Simulation summary

TiP4 (space group C2/c)
functional: AM05
density of states N(E) averaged over approximately E_F ± 0.4 eV: 0.525 states/eV per atom

Hg2Cd4S5Te (space group C222), neutral S vacancy (site 1 of 3), 24-atom cell
functional: hybrid DFT (HSE06)
calculated widest band gap in the vicinity of the Fermi level: 1.995 eV
calculated E_gap (HOMO-LUMO): 1.995 eV

WCr2MnO8 (100) (space group Cmmm), 9.5 Å film
functional: hybrid DFT (HSE06)
remark: not the ground state
calculated E_g: 0.0 eV

Ir7Rh3 (space group C2/m), (110) surface, 11.0 Å film
functional: DFT-LDA
WF: 5.7 eV

VSiSb (space group P4/nmm)
functional: MVS
density of states N(E) averaged over approximately E_F ± 0.2 eV: 0.224 states/eV per atom

pyrite-type GeN2, P-for-N substitution, 1 in 16
functional: mBEEF
remark: doubtful: it includes the strain energy of another functional's geometry
ΔE_sub: 2.0 eV

BaSb2AlGaO7 (space group R3)
functional: MS2
remark: doubtful: it includes the strain energy of another functional's geometry
formation enthalpy: -2.3 eV per atom

Al5Ag (space group P4/mmm), Ga-for-Al substitution (site 1 of 3), 1 in 20
functional: MACE-MPA-0 (machine-learned potential)
ΔE_sub: 0.0 eV

Mo3S5Te (space group Cm), sheet, 1 layer
functional: r²SCAN+D3(BJ)
calculated lowest direct bandgap: 1.678 eV

Ag2Pd9Fe (space group P4/mmm), neutral Pd vacancy (site 2 of 4), 24-atom cell
functional: r²SCAN+rVV10
density of states N(E) averaged over approximately E_F ± 0.4 eV: 0.784 states/eV per atom
spin polarisation in the vicinity of the Fermi level: -26.22 %
net spin magnetization integrated over the cell: 11.08 Bohr magnetons
highest spin moment of any atom: 3.621 Bohr magnetons

Ca8Sr4Ba (110) (space group C2/m), 10.3 Å film
functional: DFT (r2SCAN)
mean NN distance: 3.917 Å
slab thickness between the outermost nuclei: 9.741 Å
shortest interatomic distance: 3.837 Å

La2Au2Al (space group P4/mbm), neutral Au vacancy, 30-atom cell
functional: DFT (r2SCAN)
mean outward NN displacement Δr around the defect: -0.018 Å
maximum host-atom displacement: 0.138 Å

TiZr2HfN2 (space group Amm2)
functional: MS1
density of states N(E) averaged over approximately E_F ± 0.4 eV: 0.489 states/eV per atom

CuC3NH4I, sheet
functional: DFT (r2SCAN)
E_vac − E_CBM: 3.5 eV

HgMnSe2 (11-20) (space group R-3m), 5.0 Å film
functional: hybrid DFT (HSE06)
remark: doubtful: it includes the strain energy of another functional's geometry
E_surf: 0.4 J/m²

layered perovskite RuSr2O4, As-for-O substitution (next to 1 Ru), 1 in 20
functional: DFT (PBEsol)
density of states N(E) averaged over approximately E_F ± 0.4 eV: 0.577 states/eV per atom